Computed values

## TiSi (Cmmm), (010) surface, 10.5 Å film
DFT (PBE) results
N(E) within ~0.2 eV of EF: 0.750 states/eV per atom

## tantalum(IV) carbide, (001) thin film, thickness ~13 Å, Nb replacing the outermost Ta atoms
DFT (PBE) results
N(E) within ~0.2 eV of EF: 0.296 states/eV per atom

## (100)-oriented Ti2SeS surface (Imm2), film thickness 9.9 Å
DFT (PBEsol) results
N(E) within ~0.2 eV of EF: 0.833 states/eV per atom

## CaMn2P2 (P-3m1)
r2SCAN meta-GGA results
N(E) within ~0.2 eV of EF: 0.540 states/eV per atom
spin polarisation near the Fermi level: -2.10 %
largest on-site spin moment: 2.455 μ_B

## (100)-oriented tetragonal tin monophosphide surface, film thickness 9.7 Å
PW91 results
remark: doubtful
N(E) within ~0.2 eV of EF: 0.615 states/eV per atom

## (101)-oriented Zr2Al surface (I4/mcm), film thickness 8.5 Å
DFT-LDA results
N(E) within ~0.2 eV of EF: 1.191 states/eV per atom

## (100)-oriented gamma-MoNi3 surface, film thickness 4.2 Å
DFT (PBE) results
N(E) within ~0.2 eV of EF: 0.893 states/eV per atom

## Mn3Ir (P63/mmc)
r²SCAN+rVV10 results
N(E) within ~0.2 eV of EF: 1.029 states/eV per atom

## (100)-oriented Pt2InAs surface (Pmn21), film thickness 7.4 Å
DFT (PBE) results
N(E) within ~0.2 eV of EF: 0.373 states/eV per atom

## (010)-oriented CoFe surface (P21/m), film thickness 11.8 Å
WC results
N(E) within ~0.2 eV of EF: 0.962 states/eV per atom
spin polarisation near the Fermi level: -65.46 %
largest on-site spin moment: 2.738 μ_B

## (100)-oriented Sn2Ge3 surface (C2/m), H-terminated 18.7 Å slab
DFT (PBEsol) results
remark: doubtful
N(E) within ~0.2 eV of EF: 0.032 states/eV per atom

## HfMoAs2 (Imm2)
DFT (PBEsol) results
N(E) within ~0.2 eV of EF: 0.195 states/eV per atom
avg. Fermi velocity vF: 3.184 10⁵ m/s